Calculations on the reaction Ta(OH)(g) + e⁻ → Ta⁺(g) + OH⁻(g) + e⁻ with B2GP-PLYP-D3(BJ)//ωB97X-D3(BJ) (remark: not checked against measurements; spin-contaminated; an atom's spin-orbit lowering may be too small) yield a thermochemical threshold at 0 K of 10.57 eV.
Calculations on the gas-phase dissociative ionization e⁻ + MgCl(OiPr) → Mg(OiPr)⁺ (rearranged) + Cl + 2 e⁻ with ωB97M-V//ωB97X-D3(BJ) (remark: not checked against measurements) yield a thermochemical threshold at 0 K of 11.89 eV.